Relaxed structures from a DFT study of an ordered monolayer of the sulfonic acid C4H10O3S (R-SO3H → RSO3* + ½ H2, R = butyl) on bare Rh(111)

They can include metastable forms, forms that only their symmetry keeps from distorting, and reference structures, such as a clean host or a free molecule. Many lattices were held, and may come from another functional. Learned potentials proposed many of the starting structures, and made any amorphous part.

A slab (8 C, 18 H, 6 O, 28 Rh and 2 S atoms), relaxed in rev-vdW-DF2 with the first 14 atoms held:
62
Lattice="-6.6964 -6.9591 0 4.0178 -2.3197 0 0 0 36" pbc="T T F"
Rh -2.678 -7.732 1
Rh -4.018 -5.413 1
Rh -1.339 -5.413 1
Rh -2.679 -3.093 1
Rh 0 -3.093 1
Rh 2.679 -3.093 1
Rh 1.339 -0.773 1
Rh -5.357 -6.186 3.187
Rh -2.678 -6.186 3.187
Rh 0 -6.186 3.187
Rh -1.339 -3.866 3.187
Rh 1.339 -3.866 3.187
Rh 0 -1.546 3.187
Rh 2.679 -1.546 3.187
Rh -2.676 -9.274 5.389
Rh -4.019 -6.958 5.389
Rh -1.34 -6.961 5.359
Rh -2.68 -4.645 5.355
Rh -0.004 -4.634 5.356
Rh -1.334 -2.315 5.355
Rh 1.342 -2.316 5.355
Rh -4.001 -5.406 7.543
Rh -1.334 -5.381 7.538
Rh -2.679 -3.095 7.472
Rh -0.024 -3.114 7.541
Rh 2.683 -3.111 7.529
Rh -5.356 -7.72 7.55
Rh -2.686 -7.737 7.556
O -1.312 -5.452 9.734
O -4.078 -5.255 9.747
O 2.546 -3.111 9.696
O -2.533 -7.618 9.784
O 0.081 -3.102 9.764
O 1.332 -0.955 9.758
S -1.305 -6.876 10.148
S 1.326 -2.386 10.131
H -1.872 -2.144 11.843
C -1.246 -6.817 11.932
C 1.424 -2.426 11.909
H -4.472 -6.491 12.074
H -0.325 -6.251 12.149
H 2.351 -1.875 12.14
H -2.113 -6.21 12.244
H 0.456 -4.298 12.344
H 0.567 -1.845 12.284
H -2.181 -8.703 12.415
C 1.458 -3.851 12.457
C -5.233 -5.875 12.584
C 1.9 -3.873 13.922
H -1.417 -3.62 13.879
H 2.893 -3.392 14.001
C -4.925 -5.767 14.081
H -3.947 -5.269 14.204
H -4.123 -7.775 14.37
H -3.057 -3.415 14.54
H 1.217 -3.254 14.532
C -2.052 -2.965 14.5
H -1.649 -7.423 14.565
H 0.84 -0.675 14.732
C -4.889 -7.112 14.803
H -1.648 -2.969 15.524
H -4.656 -6.985 15.872

A slab (8 C, 18 H, 6 O, 28 Rh and 2 S atoms), relaxed in rev-vdW-DF2 with the first 14 atoms held:
62
Lattice="-6.6964 -6.9591 0 4.0178 -2.3197 0 0 0 36" pbc="T T F"
Rh -2.678 -7.732 1
Rh -4.018 -5.413 1
Rh -1.339 -5.413 1
Rh -2.679 -3.093 1
Rh 0 -3.093 1
Rh 2.679 -3.093 1
Rh 1.339 -0.773 1
Rh -5.357 -6.186 3.187
Rh -2.678 -6.186 3.187
Rh 0 -6.186 3.187
Rh -1.339 -3.866 3.187
Rh 1.339 -3.866 3.187
Rh 0 -1.546 3.187
Rh 2.679 -1.546 3.187
Rh -4.016 -6.95 5.334
Rh 1.333 -2.324 5.346
Rh 4.012 -2.322 5.334
Rh -1.329 -6.954 5.362
Rh -2.671 -4.634 5.365
Rh 0.003 -4.633 5.403
Rh -1.341 -2.312 5.417
Rh -5.362 -7.713 7.468
Rh -2.688 -7.745 7.477
Rh -4.053 -5.455 7.549
Rh -1.336 -5.442 7.541
Rh -2.674 -3.093 7.557
Rh 0.011 -3.072 7.578
Rh 2.681 -3.062 7.571
O -1.483 -5.506 9.707
O -2.71 -3.361 9.694
O 0.155 -3.017 9.707
O 2.572 -2.49 9.657
O -3.945 -5.515 9.755
S -2.705 -4.776 10.141
H -5.615 -7.257 10.444
S 1.353 -2.651 10.526
C 0.982 -1.052 11.243
H -0.083 -1.136 11.51
O 1.587 -3.548 11.643
C -2.668 -4.762 11.919
H -0.517 -4.606 12.079
H -3.817 -7.53 12.163
H -2.761 -5.823 12.201
H -3.587 -4.233 12.22
H -1.379 -3.069 12.156
C -4.862 -7.711 12.468
C -1.412 -4.116 12.489
H -5.381 -5.612 12.631
H 1.845 -1.64 13.122
C -5.416 -6.523 13.258
H -2.467 -9.029 13.466
C -1.397 -4.174 14.02
H 0.726 -3.704 14.203
H -0.349 -2.296 14.344
H -3.603 -6.13 14.423
H -1.325 -5.226 14.355
H -2.356 -3.789 14.416
C -4.681 -6.299 14.578
C -0.241 -3.362 14.606
H -5.081 -5.429 15.123
H -4.784 -7.18 15.234
H -0.209 -3.44 15.704

A slab (8 C, 18 H, 6 O, 28 Rh and 2 S atoms), relaxed in rev-vdW-DF2 with the first 14 atoms held:
62
Lattice="-6.6964 -6.9591 0 4.0178 -2.3197 0 0 0 36" pbc="T T F"
Rh -2.678 -7.732 1
Rh -4.018 -5.413 1
Rh -1.339 -5.413 1
Rh -2.679 -3.093 1
Rh 0 -3.093 1
Rh 2.679 -3.093 1
Rh 1.339 -0.773 1
Rh -5.357 -6.186 3.187
Rh -2.678 -6.186 3.187
Rh 0 -6.186 3.187
Rh -1.339 -3.866 3.187
Rh 1.339 -3.866 3.187
Rh 0 -1.546 3.187
Rh 2.679 -1.546 3.187
Rh -2.677 -9.276 5.345
Rh -4.009 -6.957 5.38
Rh -1.337 -6.956 5.364
Rh -2.681 -4.635 5.38
Rh 0.005 -4.636 5.381
Rh -1.341 -2.324 5.357
Rh 1.332 -2.322 5.353
Rh -1.34 -5.42 7.492
Rh 2.68 -3.086 7.483
Rh 1.337 -0.804 7.509
Rh -2.685 -7.758 7.55
Rh -4.015 -5.421 7.568
Rh -2.678 -3.094 7.57
Rh -0.003 -3.084 7.576
O -2.589 -7.912 9.635
O -4.144 -5.332 9.681
O -2.59 -3.054 9.673
O -0.114 -2.958 9.681
S -5.336 -5.934 10.369
S -1.358 -3.02 10.526
O -5.201 -7.356 10.639
H 2.334 -3.017 10.704
C -1.359 -1.471 11.423
O -1.329 -4.106 11.489
H -1.599 -6.286 11.559
H -0.294 -1.302 11.648
C -1.505 -7.336 11.881
H -2.476 -7.675 12.28
H -3.431 -4.909 12.412
H 0.743 -3.963 12.425
C 1.804 -3.816 12.685
H 1.735 -1.659 12.827
C -4.386 -5.202 12.88
H -4.306 -6.265 13.17
H -1.915 -2.356 13.31
C 1.978 -2.517 13.48
H -0.699 -5.602 13.806
H 3.044 -2.402 13.759
C -0.622 -6.658 14.12
H 0.045 -2.592 14.486
H -1.604 -6.923 14.555
C 1.112 -2.485 14.739
H -2.563 -4.219 14.775
C -3.552 -4.487 15.181
H 1.235 -1.539 15.292
H 1.374 -3.31 15.423
H -3.49 -5.526 15.546
H 0.268 -6.158 16.049

A slab (4 C, 9 H, 3 O, 16 Rh and 1 S atoms), relaxed in rev-vdW-DF2 with the first 8 atoms held:
33
Lattice="2.6785 4.6394 0 -5.3571 0 0 0 0 36" pbc="T T F"
Rh -2.679 1.546 1
Rh 0 1.546 1
Rh -1.339 3.866 1
Rh 1.339 3.866 1
Rh -4.018 0.773 3.187
Rh -1.339 0.773 3.187
Rh -2.679 3.093 3.187
Rh 0 3.093 3.187
Rh -2.678 0.001 5.366
Rh -4.014 2.325 5.371
Rh -1.344 2.32 5.37
Rh -2.675 4.635 5.369
Rh 0 1.546 7.486
Rh -1.348 3.857 7.547
Rh -2.681 1.559 7.56
Rh 1.353 3.863 7.552
O -1.206 3.857 9.729
O -2.749 1.42 9.802
O 1.271 3.977 9.755
S -0.005 4.622 10.156
H -0.325 2.399 11.892
C -0.047 4.538 11.939
H -3.746 0.215 12.207
H 1.334 2.909 12.232
H -2.012 0.657 12.301
C 0.277 3.137 12.455
H -0.129 0.831 13.977
C -0.006 3.011 13.955
H -1.081 3.196 14.139
H -3.886 1.472 14.416
C 0.387 1.645 14.516
H 0.537 3.803 14.504
H 0.131 1.554 15.583

A slab (4 C, 9 H, 3 O, 16 Rh and 1 S atoms), relaxed in rev-vdW-DF2 with the first 8 atoms held:
33
Lattice="-2.6785 -4.6394 0 4.0178 -2.3197 0 0 0 36" pbc="T T F"
Rh 1.339 -5.413 1
Rh 0 -3.093 1
Rh 2.679 -3.093 1
Rh 1.339 -0.773 1
Rh -1.339 -3.866 3.187
Rh 1.339 -3.866 3.187
Rh 0 -1.547 3.187
Rh 2.679 -1.547 3.187
Rh -0.002 -4.638 5.367
Rh -1.331 -2.32 5.362
Rh 1.344 -2.321 5.364
Rh 0.004 -0.006 5.364
Rh 1.343 -5.415 7.48
Rh -0.015 -3.108 7.544
Rh 2.693 -3.1 7.528
Rh -1.332 -5.391 7.554
O 0.105 -3.047 9.742
O 2.575 -3.044 9.716
O 1.365 -0.894 9.798
S 1.343 -2.333 10.147
H 1.953 -4.517 11.805
C 1.389 -2.434 11.928
H 0.253 -4.244 12.208
H 2.353 -1.979 12.207
H 0.571 -1.794 12.299
C 1.277 -3.882 12.407
H -1.904 -3.82 13.778
C 1.623 -4.019 13.893
H 2.656 -3.659 14.059
H 0.453 -5.807 14.329
C 1.497 -5.459 14.39
H 0.969 -3.359 14.494
H 1.82 -5.558 15.437

A slab (4 C, 9 H, 3 O, 16 Rh and 1 S atoms), relaxed in rev-vdW-DF2 with the first 8 atoms held:
33
Lattice="-2.6785 -4.6394 0 4.0178 -2.3197 0 0 0 36" pbc="T T F"
Rh 1.339 -5.413 1
Rh 0 -3.093 1
Rh 2.679 -3.093 1
Rh 1.339 -0.773 1
Rh -1.339 -3.866 3.187
Rh 1.339 -3.866 3.187
Rh 0 -1.547 3.187
Rh 2.679 -1.547 3.187
Rh 0 -4.644 5.349
Rh -1.336 -2.319 5.355
Rh 1.348 -2.32 5.363
Rh 0.006 -0.014 5.391
Rh 1.356 -5.401 7.497
Rh -0.001 -3.094 7.489
Rh -1.325 -5.4 7.566
Rh 2.679 -3.096 7.566
O -0.942 -5.365 9.655
O 2.396 -3.127 9.665
S 2.114 -1.909 10.515
H -0.078 -2.705 10.744
O 0.525 -6.238 11.414
C 0.658 -2.31 11.468
H 0.292 -1.336 11.835
H 1.375 -4.223 12.17
C 0.959 -3.295 12.592
H -1.088 -3.987 12.677
H 1.715 -2.86 13.269
C -0.314 -3.626 13.377
H -0.717 -2.701 13.83
H 0.337 -5.598 14.024
C -0.064 -4.671 14.464
H -0.993 -4.919 15.002
H 0.666 -4.308 15.207

A slab (4 C, 9 H, 3 O, 20 Rh and 1 S atoms), relaxed in rev-vdW-DF2 with the first 10 atoms held:
37
Lattice="-5.3571 -4.6394 0 4.0178 -2.3197 0 0 0 36" pbc="T T F"
Rh -1.339 -5.413 1
Rh -2.679 -3.093 1
Rh 0 -3.093 1
Rh 2.679 -3.093 1
Rh 1.339 -0.773 1
Rh -4.018 -3.866 3.187
Rh -1.339 -3.866 3.187
Rh 1.339 -3.866 3.187
Rh 0 -1.547 3.187
Rh 2.679 -1.547 3.187
Rh 1.329 -2.322 5.35
Rh -1.343 -6.951 5.35
Rh -2.671 -4.635 5.374
Rh 0.002 -4.642 5.368
Rh -1.341 -2.329 5.371
Rh -2.666 -3.1 7.549
Rh 2.686 -3.08 7.494
Rh 1.336 -0.783 7.497
Rh -1.361 -5.437 7.569
Rh 0.009 -3.061 7.555
O 0.015 -3.203 9.742
O -2.771 -3.022 9.735
O -1.218 -5.374 9.825
S 0.017 -4.629 10.173
H 0.873 -1.934 11.593
H -1.799 -1.778 11.778
C 0.123 -4.596 11.954
H -2.079 -6.476 12.18
H 0.12 -5.659 12.24
H -0.813 -4.135 12.307
C 1.373 -3.86 12.447
C 1.21 -2.342 12.561
C 2.523 -1.678 12.964
H -2.956 -5.23 13.097
H 0.42 -2.116 13.301
H 1.633 -4.271 13.44
H 2.911 -2.087 13.913

A slab (4 C, 9 H, 3 O, 20 Rh and 1 S atoms), relaxed in rev-vdW-DF2 with the first 10 atoms held:
37
Lattice="-5.3571 -4.6394 0 4.0178 -2.3197 0 0 0 36" pbc="T T F"
Rh -1.339 -5.413 1
Rh -2.679 -3.093 1
Rh 0 -3.093 1
Rh 2.679 -3.093 1
Rh 1.339 -0.773 1
Rh -4.018 -3.866 3.187
Rh -1.339 -3.866 3.187
Rh 1.339 -3.866 3.187
Rh 0 -1.547 3.187
Rh 2.679 -1.547 3.187
Rh -1.344 -2.317 5.338
Rh -1.331 -6.95 5.385
Rh -2.68 -4.643 5.369
Rh -0.007 -4.645 5.362
Rh 1.338 -2.31 5.36
Rh -2.671 -3.072 7.505
Rh -0.003 -3.098 7.511
Rh 2.671 -3.123 7.508
Rh -1.34 -5.404 7.593
Rh 1.342 -0.792 7.569
O -3.942 -5.398 9.65
O -1.472 -5.226 9.708
H 2.963 -3.166 9.84
S -2.704 -5.588 10.498
H 0.575 -3.008 10.804
C 2.724 -2.711 10.828
H 1.531 -4.405 11.29
C 1.448 -3.308 11.415
H -0.411 -0.53 11.473
O -2.801 -4.851 11.732
H -0.916 -3.493 12.913
C 1.214 -2.995 12.895
H 1.083 -1.909 13.038
H 0.148 -4.845 13.336
C 0.01 -3.757 13.448
H 2.124 -3.267 13.462
H -0.141 -3.54 14.516

A slab (4 C, 9 H, 3 O, 20 Rh and 1 S atoms), relaxed in rev-vdW-DF2 with the first 10 atoms held:
37
Lattice="-5.3571 -4.6394 0 4.0178 -2.3197 0 0 0 36" pbc="T T F"
Rh -1.339 -5.413 1
Rh -2.679 -3.093 1
Rh 0 -3.093 1
Rh 2.679 -3.093 1
Rh 1.339 -0.773 1
Rh -4.018 -3.866 3.187
Rh -1.339 -3.866 3.187
Rh 1.339 -3.866 3.187
Rh 0 -1.547 3.187
Rh 2.679 -1.547 3.187
Rh -2.682 -4.63 5.35
Rh 0.007 -4.635 5.377
Rh -1.338 -2.321 5.369
Rh 1.336 -2.328 5.372
Rh 4.007 -2.322 5.351
Rh -4.012 -5.399 7.494
Rh -1.344 -5.422 7.497
Rh -2.702 -3.118 7.57
Rh 0.012 -3.1 7.553
Rh 2.687 -3.06 7.556
O 2.674 -3.203 9.742
O -0.092 -3.01 9.744
O -2.558 -3.063 9.823
S -1.329 -2.308 10.174
H -5.091 -4.45 11.283
C -1.245 -2.272 11.956
H 0.9 -2.05 12.036
H -1.297 -3.332 12.249
H 1.847 -4.094 12.285
C 0.073 -0.068 12.336
C 0.011 -1.591 12.503
H 3.106 -1.954 12.587
H -3.218 -4.509 13.006
H -0.131 -5.317 13.078
C -4.212 -4.087 13.23
H 0.052 -1.839 13.581
H -4.421 -4.267 14.298
